First-principles data

r²SCAN run on amorphous Ga-Zn oxide (Ga:Zn = 1:5), O atom (bonded to 1 Ga and 2 Zn; 3.34 Å from the defect) (the lower in shift of 2 such) at interstitial H (charge +1; as a hydroxyl; nearest metals Zn at 2.4 Å, Ga at 2.5 Å, Zn at 2.6 Å, Zn at 2.6 Å and Zn at 2.8 Å) (remark: not checked against measurements; a learned potential made the glass; includes a lasting rearrangement of the glass; without the cell's charged background, about 0.2 eV higher per unit of positive charge; with the core hole its sign may differ) finished: initial-state O 1s binding-energy shift (relative to its element's mean in the defect-free film) = -0.49 eV, initial-state O 1s binding-energy shift (relative to the same atom without the defect) = -0.07 eV
r²SCAN run on a-InGaZnO (In:Ga:Zn = 3:1:1), O atom (bonded to 2 In and 2 Zn; to 2 In and 1 Zn without the defect; 2.71 Å from the defect) at interstitial H (charge -1; as a hydroxyl; nearest metals Zn at 2.4 Å, In at 2.6 Å, Ga at 2.6 Å, In at 2.7 Å and In at 2.9 Å) (remark: not checked against measurements; a learned potential made the glass; metals trap two of the electrons, and in HSE06 such forms are almost never as stable as charge +1; includes a lasting rearrangement of the glass; without the cell's charged background, about 0.2 eV higher per unit of positive charge; with the core hole its sign may differ) finished: initial-state O 1s binding-energy shift (relative to its element's mean in the defect-free film) = 0.05 eV, initial-state O 1s binding-energy shift (relative to the same atom without the defect) = 0.25 eV
r²SCAN run on a-InGaZnO (In:Ga:Zn = 3:2:1), O atom (bonded to 2 In and 1 Ga; 2.76 Å from the defect) at an O vacancy (charge +2; the missing O was bonded to 1 In, 2 Ga and 1 Zn; nearest metals In at 2.3 Å, Zn at 2.4 Å, Ga at 2.6 Å, Ga at 2.7 Å and Ga at 3.1 Å) (remark: not checked against measurements; a learned potential made the glass; without the cell's charged background, about 0.2 eV higher per unit of positive charge; with the core hole its sign may differ) finished: initial-state O 1s binding-energy shift (relative to its element's mean in the defect-free film) = -0.04 eV, initial-state O 1s binding-energy shift (relative to the same atom without the defect) = 0.17 eV
r²SCAN run on amorphous In-Zn oxide (In:Zn = 1:3), O atom (bonded to 2 In and 1 Zn; 3.25 Å from the defect) at an O vacancy holding two H (charge 0; as two H on metals; the missing O was bonded to 3 In and 1 Zn; nearest metals In at 1.7 Å, Zn at 2.3 Å, In at 2.4 Å, In at 2.7 Å and In at 3.6 Å) (remark: not checked against measurements; a learned potential made the glass; with the core hole its sign may differ) finished: initial-state O 1s binding-energy shift (relative to its element's mean in the defect-free film) = -0.33 eV, initial-state O 1s binding-energy shift (relative to the same atom without the defect) = -0.05 eV
r²SCAN run on amorphous In-Ga oxide (In:Ga = 3:1), O atom (bonded to 3 In and 1 Ga; 2.90 Å from the defect) at interstitial H (charge -1; as H on metal; nearest metals In at 1.8 Å, In at 2.0 Å, Ga at 2.9 Å, In at 3.1 Å and In at 3.3 Å) (remark: not checked against measurements; a learned potential made the glass; usually not the lowest form at this charge; without the cell's charged background, about 0.2 eV higher per unit of positive charge; with the core hole its sign may differ) finished: initial-state O 1s binding-energy shift (relative to its element's mean in the defect-free film) = 0.19 eV, initial-state O 1s binding-energy shift (relative to the same atom without the defect) = 0.10 eV
r²SCAN run on a-InGaZnO (In:Ga:Zn = 5:1:6), O atom (bonded to 1 In and 3 Zn; 3.62 Å from the defect) at interstitial H (charge -1; as a hydroxyl; nearest metals Zn at 2.5 Å, Zn at 2.6 Å, Ga at 2.7 Å, In at 2.7 Å and In at 2.8 Å) (remark: not checked against measurements; a learned potential made the glass; it may ionize in a larger cell; metals trap two of the electrons, and in HSE06 such forms are almost never as stable as charge +1; includes a lasting rearrangement of the glass; without the cell's charged background, about 0.2 eV higher per unit of positive charge; with the core hole its sign may differ) finished: initial-state O 1s binding-energy shift (relative to its element's mean in the defect-free film) = 0.35 eV, initial-state O 1s binding-energy shift (relative to the same atom without the defect) = 0.29 eV
r²SCAN run on amorphous In-Ga-O with In:Ga = 1:1, interstitial H (charge +1) (remark: not checked against measurements; a learned potential made the glass; without the cell's charged background, about 0.2 eV higher per unit of positive charge; with the core hole its sign may differ; some sites include a lasting rearrangement of the glass) finished: initial-state O 1s binding-energy shift (averaged over the O other than a hydroxyl's within 4 Å of the defect, relative to the same atoms without it, mean over 32 sites) = 0.12 eV, initial-state O 1s binding-energy shift (averaged over the O other than a hydroxyl's within 4 Å of the defect, relative to the same atoms without it, lowest of 32 sites) = -0.04 eV, initial-state O 1s binding-energy shift (averaged over the O other than a hydroxyl's within 4 Å of the defect, relative to the same atoms without it, highest of 32 sites) = 0.27 eV
r²SCAN run on a-InGaZnO (In:Ga:Zn = 2:1:1), O atom (bonded to 3 In and 1 Zn; 3.94 Å from the defect) at interstitial H (charge +1; as a hydroxyl; nearest metals Zn at 2.5 Å, In at 2.6 Å, Zn at 2.7 Å, Ga at 2.9 Å and Zn at 2.9 Å) (remark: not checked against measurements; a learned potential made the glass; includes a lasting rearrangement of the glass; without the cell's charged background, about 0.2 eV higher per unit of positive charge; with the core hole its sign may differ) finished: initial-state O 1s binding-energy shift (relative to its element's mean in the defect-free film) = -0.23 eV, initial-state O 1s binding-energy shift (relative to the same atom without the defect) = 0.10 eV
r²SCAN run on amorphous In-Zn-O with In:Zn = 5:1, O atom (bonded to 2 In and 1 Zn; to 3 In without the defect; 1.56 Å from the defect) at interstitial H (charge -1; as a hydroxyl; nearest metals In at 2.6 Å, In at 2.7 Å, In at 2.7 Å, In at 3.0 Å and In at 3.1 Å) (remark: not checked against measurements; a learned potential made the glass; it may ionize in a larger cell; metals trap two of the electrons, and in HSE06 such forms are almost never as stable as charge +1; includes a lasting rearrangement of the glass; without the cell's charged background, about 0.2 eV higher per unit of positive charge; with the core hole its sign may differ) finished: initial-state O 1s binding-energy shift (relative to its element's mean in the defect-free film) = -0.43 eV, initial-state O 1s binding-energy shift (relative to the same atom without the defect) = -0.21 eV
r²SCAN run on a-InGaZnO (In:Ga:Zn = 1:4:1), O atom (bonded to 2 Ga and 1 Zn; 3.05 Å from the defect) at an O vacancy (charge +2; the missing O was bonded to 2 Ga and 1 Zn; nearest metals Ga at 2.1 Å, Ga at 2.4 Å, Ga at 2.8 Å, Ga at 3.0 Å and Zn at 3.2 Å) (remark: not checked against measurements; a learned potential made the glass; without the cell's charged background, about 0.2 eV higher per unit of positive charge; with the core hole its sign may differ) finished: initial-state O 1s binding-energy shift (relative to its element's mean in the defect-free film) = 0.17 eV, initial-state O 1s binding-energy shift (relative to the same atom without the defect) = 0.09 eV
r²SCAN run on amorphous In2O3, O atom (bonded to 3 In; 3.36 Å from the defect) at interstitial H (charge +1; as a hydroxyl; nearest metals In at 2.4 Å, In at 2.7 Å, In at 2.8 Å, In at 2.9 Å and In at 3.7 Å) (remark: not checked against measurements; a learned potential made the glass; without the cell's charged background, about 0.2 eV higher per unit of positive charge; with the core hole its sign may differ) finished: initial-state O 1s binding-energy shift (relative to its element's mean in the defect-free film) = -0.36 eV, initial-state O 1s binding-energy shift (relative to the same atom without the defect) = 0.28 eV
r²SCAN run on amorphous In-Ga-Zn oxide (In:Ga:Zn = 1:2:1), O atom (bonded to 2 In and 2 Zn; 3.41 Å from the defect) at an O vacancy (charge 0; the missing O was bonded to 2 Ga and 1 Zn; nearest metals Zn at 1.6 Å, Ga at 1.7 Å, Ga at 2.3 Å, Ga at 2.8 Å and Zn at 3.7 Å) (remark: not checked against measurements; a learned potential made the glass; with the core hole its sign may differ) finished: initial-state O 1s binding-energy shift (relative to its element's mean in the defect-free film) = -0.54 eV, initial-state O 1s binding-energy shift (relative to the same atom without the defect) = -0.14 eV
r²SCAN run on amorphous In-Zn-O with In:Zn = 1:5, O atom (bonded to 4 Zn; 3.76 Å from the defect) at interstitial H (charge +1; as a hydroxyl; nearest metals Zn at 2.3 Å, Zn at 2.4 Å, Zn at 2.6 Å, Zn at 2.7 Å and Zn at 2.8 Å) (remark: not checked against measurements; a learned potential made the glass; includes a lasting rearrangement of the glass; without the cell's charged background, about 0.2 eV higher per unit of positive charge; with the core hole its sign may differ) finished: initial-state O 1s binding-energy shift (relative to its element's mean in the defect-free film) = 0.03 eV, initial-state O 1s binding-energy shift (relative to the same atom without the defect) = 0.06 eV
r²SCAN run on amorphous In-Ga-Zn oxide (In:Ga:Zn = 2:1:3), O atom (bonded to 1 In, 1 Ga and 1 Zn; 2.84 Å from the defect) at interstitial H (charge -1; as a hydroxyl; nearest metals Zn at 2.4 Å, Ga at 2.4 Å, Zn at 2.4 Å, Zn at 2.7 Å and Ga at 3.1 Å) (remark: not checked against measurements; a learned potential made the glass; it may ionize in a larger cell; metals trap two of the electrons, and in HSE06 such forms are almost never as stable as charge +1; without the cell's charged background, about 0.2 eV higher per unit of positive charge; with the core hole its sign may differ) finished: initial-state O 1s binding-energy shift (relative to its element's mean in the defect-free film) = -0.08 eV, initial-state O 1s binding-energy shift (relative to the same atom without the defect) = -0.17 eV
r²SCAN run on amorphous Ga-Zn-O with Ga:Zn = 1:2, O atom (bonded to 1 Ga and 3 Zn; 3.06 Å from the defect) at an O vacancy (charge +2; the missing O was bonded to 1 Ga and 2 Zn; nearest metals Zn at 1.7 Å, Ga at 2.6 Å, Zn at 3.1 Å, Zn at 3.2 Å and Ga at 3.3 Å) (remark: not checked against measurements; a learned potential made the glass; without the cell's charged background, about 0.2 eV higher per unit of positive charge; with the core hole its sign may differ) finished: initial-state O 1s binding-energy shift (relative to its element's mean in the defect-free film) = 0.31 eV, initial-state O 1s binding-energy shift (relative to the same atom without the defect) = -0.08 eV
r²SCAN run on amorphous In-Ga oxide (In:Ga = 1:2), O atom (bonded to 1 In and 2 Ga; to 2 In and 2 Ga without the defect; 2.89 Å from the defect) at an O vacancy (charge 0; the missing O was bonded to 1 In and 2 Ga; nearest metals Ga at 1.7 Å, In at 1.8 Å, Ga at 2.4 Å, Ga at 3.4 Å and Ga at 3.4 Å) (remark: not checked against measurements; a learned potential made the glass; it may ionize in a larger cell; with the core hole its sign may differ) finished: initial-state O 1s binding-energy shift (relative to its element's mean in the defect-free film) = 0.61 eV, initial-state O 1s binding-energy shift (relative to the same atom without the defect) = 0.27 eV